Computed values

r²SCAN run on MgTiNiZn (space group F-43m) finished: cell volume per atom = 14.4 Å³/atom
r²SCAN run on CaIrSn (space group Pnma, no. 62), iridium-193 Mössbauer spectra finished: isomeric shift of iridium referred to Ir metal = 0.54 mm/s